DFT results

[HSE06] CoNi2Al2 [I4/mmm], (001) surface, 21.5 Å film: density of states within about 0.2 eV of the Fermi energy = 0.309 states/eV per atom
[r²SCAN] CrB-type manganese monoboride: density of states within about 0.2 eV of the Fermi energy = 0.317 states/eV per atom, mean Fermi speed = 3.370 10⁵ m/s, spin polarization near the Fermi level = 10.04 %, largest on-site spin moment = 2.234 μB
[HSE12s] Nb2CSb(11-20) [No. 166], 8.2 Å thin film: density of states within about 0.2 eV of the Fermi energy = 0.578 states/eV per atom
[HSE06] Ni2Y2Te(11-20) [No. 187], 8.0 Å thin film: density of states within about 0.2 eV of the Fermi energy = 0.415 states/eV per atom
[HSE06] InSc2S [No. 160]: density of states within about 0.2 eV of the Fermi energy = 0.381 states/eV per atom, mean Fermi speed = 4.750 10⁵ m/s
[GGA-PBEsol] Ag3Cu2 [P4mm], (110) surface, 8.1 Å film (remark: doubtful): density of states within about 0.2 eV of the Fermi energy = 0.330 states/eV per atom
[GGA-PBEsol] NiCoZr2Sb2(110) [No. 122], 8.5 Å thin film: density of states within about 0.2 eV of the Fermi energy = 0.552 states/eV per atom
[r²SCAN] ZnPt2ScLa(100) [No. 119], 8.1 Å thin film: density of states within about 0.2 eV of the Fermi energy = 0.728 states/eV per atom
[GGA-PBEsol] PdNiCu2 [R-3m], (11-20) surface, 6.5 Å film: density of states within about 0.2 eV of the Fermi energy = 1.043 states/eV per atom, spin polarization near the Fermi level = -34.21 %, largest on-site spin moment = 0.445 μB
[SOGGA] Ni3Pt5Co2 [No. 12]: density of states within about 0.2 eV of the Fermi energy = 1.258 states/eV per atom, spin polarization near the Fermi level = -56.50 %, largest on-site spin moment = 1.931 μB
[r2SCAN+rVV10] L10 NiFe [P4/mmm], (110) surface, 3.5 Å film: density of states within about 0.2 eV of the Fermi energy = 0.899 states/eV per atom, spin polarization near the Fermi level = -73.97 %, largest on-site spin moment = 3.127 μB
[GGA-PBEsol] PdPt(11-20) [No. 187], 9.5 Å thin film (remark: doubtful): density of states within about 0.2 eV of the Fermi energy = 1.950 states/eV per atom